Within r²SCAN with HSE06's shift, amorphous Ge0.4Te0.37S0.23 (remark: a learned potential made the glass; this method failed a lab check: Tauc gap, between like materials) is found to have a calculated optical gap E_opt from Tauc extrapolation of 0.606 eV. amorphous Te0.63Ge0.26Ga0.11 was studied in r²SCAN with HSE06's shift (remark: a learned potential made the glass; this method failed a lab check: Tauc gap, between like materials), where its calculated optical gap E_opt from Tauc extrapolation equals 0.514 eV. amorphous Si57Ca17B14Ti12 oxide was studied in r²SCAN with HSE06's shift (remark: a learned potential made the glass), where its calculated optical gap E_opt from Tauc extrapolation equals 4.63 eV and its n(633 nm) equals 1.636. Within r²SCAN with HSE06's shift, amorphous La0.55Al0.45O1.5 (remark: a learned potential made the glass) is found to have a calculated optical gap E_opt from Tauc extrapolation of 5.50 eV and a n(633 nm) of 1.899. Within r²SCAN with HSE06's shift, amorphous Ta0.54Si0.24Zr0.12Hf0.1O2.27 (remark: a learned potential made the glass) is found to have a calculated optical gap E_opt from Tauc extrapolation of 4.93 eV and a n(633 nm) of 1.947. amorphous Al0.55Hf0.18La0.16Ti0.11O1.65 was studied in r²SCAN with HSE06's shift (remark: a learned potential made the glass), where its calculated optical gap E_opt from Tauc extrapolation equals 4.63 eV and its n(633 nm) equals 1.919. amorphous Ti0.73Ta0.18Si0.09O2.09 was studied in r²SCAN with HSE06's shift (remark: a learned potential made the glass), where its calculated optical gap E_opt from Tauc extrapolation equals 4.14 eV and its n(633 nm) equals 2.253. Within r²SCAN with HSE06's shift, amorphous zirconium lutetium yttrium aluminum oxynitride (Lu/(Zr+Lu+Y+Al) = 0.18, Y/(Zr+Lu+Y+Al) = 0.11, Al/(Zr+Lu+Y+Al) = 0.07, N/(N+O) = 0.32) (remark: a learned potential made the glass) is found to have a calculated optical gap E_opt from Tauc extrapolation of 3.34 eV and a n(633 nm) of 2.350.